First-principles data

O interstitial near the amorphous HfO$_2$/amorphous SiO$_2$ interface (on the amorphous HfO$_2$ side of interface 1 at 1.3 Å, 3 Hf neighbours in the +1 state and 1 Hf + 1 Si in the -2 state) was studied in DFT-HSE06 (remark: one site in one model; the glass itself may hold the carrier; the defect moves or rebonds away from this site; this method missed its lab check), where its ε(+1/0) − E$_{VBM}$, a-HfO$_2$ equals 0.33 eV, its trap level (+1/0) below E$_C$ of a-HfO$_2$ equals 5.22 eV, its ε(+1/0) − E$_{VBM}$, a-SiO$_2$ equals 1.15 eV and its trap level (+1/0) below E$_C$ of a-SiO$_2$ equals 6.33 eV.